Calculated properties

compound; space group; case; method; remark; result
monoclinic HfO2; P21/c; technetium substitutional on hafnium, charge 0, spin 3/2, about C1 symmetry, nucleus: Hf with 7 O at 2.04 to 2.22 Å, 3.17 Å from the atom with the most spin; DD-PBE0 on HSE06 geometries; -; Voronoi spin population of the atom 0.003 electrons
3C-carborundum; -; Sc_{Si}, 3C polytype, charge 0, spin 1/2, about C3v symmetry, nucleus: Si with 4 C at 1.87 to 1.88 Å, 1.87 Å from the atom with the most spin, mean of 3 alike; HSE; -; "Voronoi spin population of the atom 0.002 electrons; s-projected spin magnetization within the atom's PAW sphere -0.003 electrons; p-projected spin magnetization within the atom's PAW sphere -0.006 electrons; integrated d spin density inside the atomic PAW sphere 0.009 electrons"
monoclinic zirconium(IV) oxide; P21/c, no. 14; Rh_{Zr}, charge +2, spin 3/2, about C1 symmetry, nucleus: Rh with 6 O at 1.83 to 2.13 Å, part of the defect and with the most spin; DD-PBE0 on HSE06 geometries; a lower, rearranged state exists; Voronoi spin population of the atom 1.123 electrons
wurtzite aluminium nitride; -; Hf_{Al}-Zr_{Al} associate, charge 0, spin 1, about Cs symmetry, nucleus: Hf with 5 N at 2.05 to 2.88 Å, part of the defect, 2.84 Å from the atom with the most spin; r2SCAN on HSE06 geometries; the ground state is unsure; Voronoi spin population of the atom 0.473 electrons
corundum (aluminum(III) oxide); -; Ca_{Al}-Hf_{Al} associate, charge +1, spin 1/2, about C1 symmetry, nucleus: Hf with 6 O at 2.00 to 2.07 Å, part of the defect, 5.35 Å from the atom with the most spin; DD-PBE0 on HSE06 geometries; -; Voronoi spin population of the atom 0.000 electrons
diamond-cubic Ge; Fd-3m; interstitial Ti, at the measured lattice, charge +1, spin 3/2, about Td symmetry, nucleus: Ge with 4 Ge at 2.44 to 2.52 Å and 1 Ti at 2.88 Å, 2.88 Å from the atom with the most spin, mean of 6 alike; DD-PBE0 on HSE06 geometries; -; Voronoi spin population of the atom 0.102 electrons
zircon-type hafnium(IV) silicate; -; Y_{Hf}, charge 0, spin 1/2, about C1 symmetry, nucleus: Si with 4 O at 1.61 to 1.66 Å, 2.91 Å from the atom with the most spin; PBEsol on HSE06 geometries; the defect's images may have set the spin's place; Voronoi spin population of the atom -0.002 electrons
cubic Y2O3; Ia-3; N on O's site next to N on O's site, charge -1, spin 1/2, about C2 symmetry, nucleus: Y with 2 N at 2.25 to 2.26 Å and 4 O at 2.30 to 2.35 Å, 2.25 Å from the atom with the most spin; HSE; this charge is never the stable one; "Voronoi spin population of the atom -0.022 electrons; s-projected spin magnetization within the atom's PAW sphere -0.003 electrons; p-projected spin magnetization within the atom's PAW sphere -0.006 electrons; integrated d spin density inside the atomic PAW sphere -0.020 electrons; atomic f spin population ρf (PAW sphere) 0.005 electrons"
α-quartz SiO2; P3221; Ge on Si's site next to Hf on Si's site, charge -1, spin 1/2, about C1 symmetry, nucleus: Hf with 5 O at 1.92 to 2.55 Å, part of the defect, 3.14 Å from the atom with the most spin; HSE; a lower, rearranged state exists; "Voronoi spin population of the atom 0.002 electrons; integrated d spin density inside the atomic PAW sphere 0.001 electrons"
zincblende Si0.5Ge0.5; -; Cr_{Si}, an ordered alloy, charge -1, spin 3/2, about C3v symmetry, nucleus: Si with 4 Ge at 2.37 to 2.40 Å, 4.07 Å from the atom with the most spin, mean of 3 alike; HSE; may be spin-contaminated; "Voronoi spin population of the atom 0.013 electrons; s-projected spin magnetization within the atom's PAW sphere 0.004 electrons; p-projected spin magnetization within the atom's PAW sphere 0.007 electrons; integrated d spin density inside the atomic PAW sphere -0.001 electrons"
diamond cubic elemental silicon; -; Bi_{Si}-S_{Si} associate, charge 0, spin 1/2, about Cs symmetry, nucleus: Si with 4 Si at 2.35 to 2.37 Å, 3.73 Å from the atom with the most spin, mean of 2 alike; r2SCAN on HSE06 geometries; probably depends on the cell's size; Voronoi spin population of the atom 0.015 electrons
zincblende gallium monoarsenide; F-43m, no. 216; Pt_{Ga}, charge +1, spin 1, about Cs symmetry, nucleus: Ga with 4 As at 2.44 to 2.47 Å, 4.04 Å from the atom with the most spin, mean of 3 alike; r2SCAN on HSE06 geometries; "the ground state is unsure; sensitive to the k-mesh"; Voronoi spin population of the atom 0.026 electrons